Compound, Symmetry, Functional, Remark, Result
tetragonal barium gold indium germanide BaAuInGe2, No. 107, MACE-MPA-0 (machine-learned potential), without LO-TO splitting, top optical phonon 150 cm-1
rhombohedral B4Al3Sb4As3, No. 160, DFT-HSE06, -, theoretical band gap 0.00 eV